DFT results

When an ordered monolayer of the carboxylic acid C7H6O2 (R-COOH → RCOO* + ½ H2, R = phenyl) on clean Al(111) single-crystal surface (areal density 3.63 nm⁻², 1-molecule supercell) is calculated with rev-vdW-DF2 (remark: this kind of calculation missed its lab check; such changes were mostly too negative; a thicker slab binds a little more weakly), the change in work function on coating is -1.61 eV.
When an ordered monolayer of the phosphonic acid C7H9O3P (R-PO(OH)2 → RPO3H* + ½ H2, R = benzyl) on clean Ag(111) single-crystal surface (areal density 3.47 nm⁻², 1-molecule supercell) is calculated with optB88-vdW on rev-vdW-DF2 geometries (remark: this kind of calculation missed its lab check; such changes were mostly too negative; noisy by about 0.05 eV), the change in work function on coating is -0.48 eV.
We ran BEEF-vdW on rev-vdW-DF2 geometries on an ordered monolayer of the alkyne C8H6 (R-C≡CH → RCC* + ½ H2, R = phenyl) on bare Cu(100) (5.26 molecules per nm², 2 per cell) (remark: this kind of calculation missed its lab check; such changes were mostly too negative) and found that its change in work function on coating is -1.52 eV.
We ran rev-vdW-DF2 on an ordered monolayer of the thiol C11H24OS (R-SH → RS* + ½ H2, R = 11-hydroxyundecyl) on clean Ta(110) single-crystal surface (areal density 4.35 nm⁻², 1-molecule supercell) (remark: this kind of calculation missed its lab check; such changes were mostly too negative; its size may be too small, as electrons may leak into the layer) and found that its change in work function on coating is -3.23 eV.
When an ordered monolayer of the silanetriol C6H3F5O3Si (O-H* + R-Si(OH)3 → O-Si(OH)2R* + H2O, R = pentafluorophenyl) on OH-saturated 4H-SiC(0001), each outermost Si carrying one OH (areal density 3.05 nm⁻², 1-molecule supercell) is calculated with BEEF-vdW on rev-vdW-DF2 geometries (remark: this kind of calculation missed its lab check; on the hexagonally stacked one of this polytype's two terraces; such changes were mostly too negative; the silanes aren't cross-linked; the uncoated slab has two close forms, which differ in work function), the change in work function on coating (the step in the vacuum level, with no band bending) is 0.85 eV.
We ran rev-vdW-DF2 on an ordered monolayer of the sulfonic acid C8H18O3S (R-SO3H → RSO3* + H*, R = octyl, H* on a surface anion) on wurtzite ZnO, clean (10-10) surface (areal density 3.98 nm⁻², 2-molecule supercell) (remark: this kind of calculation missed its lab check; such changes were mostly too negative) and found that its change in work function on coating (the step in the vacuum level, with no band bending) is -0.11 eV.
When an ordered monolayer of the alcohol C12H26O (R-OH → RO* + H*, R = dodecyl, H* on a surface anion) on clean rutile TiO2(110) slab (areal density 5.23 nm⁻², 2-molecule supercell) is calculated with rev-vdW-DF2 (remark: this kind of calculation missed its lab check; sensitive to the slab's thickness; such changes were mostly too negative; not every molecule is bonded to the surface; protons moved, so the layer isn't quite the equation's product), the change in work function on coating (the step in the vacuum level, with no band bending) is -1.67 eV.
When an ordered monolayer of the carboxylic acid C13H10O2 (R-COOH → RCOO* + ½ H2, R = biphenyl-4-yl) on bare RuAl(110) (3.99 molecules per nm², 2 per cell) is calculated with optB88-vdW on rev-vdW-DF2 geometries (remark: this kind of calculation missed its lab check; r2SCAN+rVV10's magnetism here may be an artefact; such changes were mostly too negative; noisy by about 0.05 eV), the change in work function on coating is -1.32 eV.
When an ordered monolayer of the alkyne C8H6 (R-C≡CH → RCC* + ½ H2, R = phenyl) on clean Au(111) single-crystal surface (areal density 3.92 nm⁻², 2-molecule supercell) is calculated with BEEF-vdW on rev-vdW-DF2 geometries (remark: this kind of calculation missed its lab check; such changes were mostly too negative; without the herringbone reconstruction), the change in work function on coating is -1.62 eV.
We ran r2SCAN+rVV10 on rev-vdW-DF2 geometries on an ordered monolayer of the alcohol C4H10O (R-OH → RO* + H*, R = butyl, H* on a surface anion) on bare tetragonal SrTiO3(001), TiO2-ended (3.3 molecules per nm², 1 per cell) (remark: this kind of calculation missed its lab check; such changes were mostly too negative) and found that its change in work function on coating (the step in the vacuum level, with no band bending) is -0.60 eV.
When an ordered monolayer of the amine C12H27N (R-NH2 → RNH2*, R = dodecyl) on clean Ti(0001) single-crystal surface (areal density 5.39 nm⁻², 2-molecule supercell) is calculated with r2SCAN+rVV10 on rev-vdW-DF2 geometries (remark: this kind of calculation missed its lab check; r2SCAN+rVV10's magnetism here may be an artefact; such changes were mostly too negative; without spin, though the layer may be magnetic; its size may be too small, as electrons may leak into the layer), the change in work function on coating is -3.20 eV.
We ran BEEF-vdW on rev-vdW-DF2 geometries on an ordered monolayer of the amine C12H27N (R-NH2 → RNH2*, R = dodecyl) on bare MgO(100) surface (areal density 3.25 nm⁻², 2-molecule supercell) (remark: this kind of calculation missed its lab check; such changes were mostly too negative) and found that its change in work function on coating (the step in the vacuum level, with no band bending) is -1.38 eV.
We ran BEEF-vdW on rev-vdW-DF2 geometries on an ordered monolayer of the carboxylic acid C8H8O2 (R-COOH → RCOO* + ½ H2, R = benzyl) on bare Ru(0001) (3.97 molecules per nm², 2 per cell) (remark: this kind of calculation missed its lab check; such changes were mostly too negative) and found that its change in work function on coating is -1.18 eV.
We ran BEEF-vdW on rev-vdW-DF2 geometries on an ordered monolayer of the carboxylic acid C9H18O2 (R-COOH → RCOO* + ½ H2, R = octyl) on bare Ir(111) (3.93 molecules per nm², 1 per cell) (remark: this kind of calculation missed its lab check; such changes were mostly too negative) and found that its change in work function on coating is -1.93 eV.
We ran rev-vdW-DF2 on an ordered monolayer of the aminosilane C16H37NSi (O-H* + R-SiMe2(NMe2) → O-SiMe2R* + HNMe2, R = dodecyl) on hydroxylated monoclinic HfO2 (-111) carrying terminal OH at 2.3 nm⁻² and bridging OH at 2.3 nm⁻² (areal density 2.29 nm⁻², 1-molecule supercell) (remark: this kind of calculation missed its lab check; such changes were mostly too negative) and found that its change in work function on coating (the step in the vacuum level, with no band bending) is -0.39 eV.
When an ordered monolayer of the carboxylic acid C9H18O2 (R-COOH → RCOO* + ½ H2, R = octyl) on bare CoSi2(111), ending in a Si-Co-Si trilayer (areal density 5.47 nm⁻², 2-molecule supercell) is calculated with r2SCAN+rVV10 on rev-vdW-DF2 geometries (remark: this kind of calculation missed its lab check; such changes were mostly too negative; includes a rearrangement of the surface), the change in work function on coating is -3.40 eV.